{"formula": "O vacancy near the interface of m-HfO₂(001) on a-SiO₂", "case": "depth 0.8 Å into m-HfO₂ measured from interface 2, 2 Hf neighbours", "xc": "HSE06", "remark": "one site in one model; shallow levels aren't counted", "q_stable at E_F = E_VBM of monoclinic HfO₂ [e]": 2, "stable charge with the Fermi level at the CBM of monoclinic HfO₂ [e]": -1}